Compound & Symmetry & Case & Functional & Remark & Result \\
\hline
Ni3Ga2Al & P4/mmm & (110) surface, 8.1 Å film & HSE12 & doubtful: it includes the strain energy of another functional's geometry & specific surface energy 1.49 J/m^2 \\
ordered AuBr0.5I0.5 & P42cm & - & PET-OMat-S+D3(BJ) (machine-learned potential) & - & bulk elastic modulus 18 GPa \\
Zr4RuRh & P4/mmm & (101) surface, 15.6 Å film & OFR2 & - & near-Fermi-level density of states (DOS, window half-width ≈ 0.2 eV) 0.878 states/eV per atom \\
AuAg5 & P4/mmm & (110) surface, 6.1 Å film & hybrid DFT (HSE06) & - & calculated bandgap energy 0.00 eV \\